First-principles data

Within DLPNO-CCSD(T)/CBS//B3LYP-D4 plus ωB97M-V/SMD solvation, the hydrolytic breaking of the Si-Si bond by aqueous acid (H3O⁺) in silicon modeled as the cluster SiH(SiH3)(OH)-SiH3 (3 added explicit waters, c(etchant) = 1 mol/L, along the associative path) (remark: this method missed its lab check; probably too high, as the hydronium must stay beside the bond) is found to have a Gibbs free energy barrier at 25 °C (largest rise from the reactants or any preceding minimum) of 167.3 kJ mol⁻¹ and a log10 of the per-bond transition state theory rate in s⁻¹ at 25 °C in 1 M etchant of -16.5.

Within optB88-vdW//rev-vdW-DF2, the decomposition CH3CCHCH* → CH2CCHCH* + H* over Si-terminated PtSi(011), indexed with b < a < c (remark: not checked against measurements) is found to have an energy of reaction with all species adsorbed separately of -0.19 eV.

Within CCSD(T)//ωB97X-D3(BJ), the gas-phase ion-pair formation e⁻ + ZnMe(iPr) → ZnMe⁻ + iPr⁺ + e⁻ (remark: not checked against measurements) is found to have a thermodynamic threshold (T = 0 K) of 9.40 eV.

Within HSE06 ΔSCF on r2SCAN geometries, As on Ge's site next to interstitial O in diamond-cubic Ge (Fd-3m) (at the measured lattice, charge +1, atom: O with 2 Ge at 1.78 to 1.80 Å, part of the defect) (remark: such values missed their lab check; one k-point can split like atoms by about 0.3 eV) is found to have an O 1s core-level binding energy shift relative to interstitial O in charge state 0 of 0.37 eV.

A surface N atom (bonded to 3 Ti, and to Si of the adsorbate; 0.1 Å above the adsorbate-free surface's top heavy atom) beside the adsorbed product of the step N-H* + SiMe3(NMe2) → N-SiMe3* + HNMe2 on fully NH-covered TiN(111), with NH on the N sites that continue the bulk lattice (adsorption density 1.08 nm⁻²) was studied in r2SCAN ΔSCF on r2SCAN+rVV10 geometries (remark: its lab check passed, but had no case like this; an idealized termination; the product may have lower forms), where its nitrogen 1s electron binding energy below the Fermi level after calibration against a single experimental peak equals 396.39 eV, its ΔEB(N 1s) relative to the substrate line equals -0.82 eV, its N 1s BE shift from the substrate line (initial-state part only) equals -1.16 eV and its final-state component of the N 1s CLS (referenced to the substrate line) equals 0.34 eV.

SiH2I2 adsorbed on bare θ-TaN(0001), ending in Ta (coverage 1.12 per nm², reacted: split into SiH2 (on Ta) and 2 × I (on Ta), 2 I-Si bonds opened) was studied in r2SCAN+rVV10 (remark: the surface is metastable, as it has a lower form), where its net Bader charge of the original adsorbate species equals -1.83 e and its ΔΦ_ads equals -1.09 eV.

Within r²SCAN, the interface between fcc Cu(111) and B20-type PtAl(001) (bottom layer named first, 17:4 surface-cell coincidence, residual strain ≤ 1.9%, close-packed rows at 6° to those of the preceding crystal) (remark: an idealized interface) is found to have a net sheet charge density of the lower Cu (Bader partitioning) of -0.9 e/nm² and an areal net Bader charge of the upper PtAl of 0.9 e/nm².

An N atom (bonded to 2 C and Hf, and to Mo of the surface; one of 3 alike) of intact adsorbed HfCp(NMe2)3 on clean Mo(110) (adsorption density 0.89 nm⁻²) was studied in RPBE ΔSCF on r2SCAN+rVV10 geometries (remark: its lab check passed, but had no case like this), where its nitrogen 1s electron binding energy below the Fermi level after calibration against a single experimental peak equals 398.92 eV.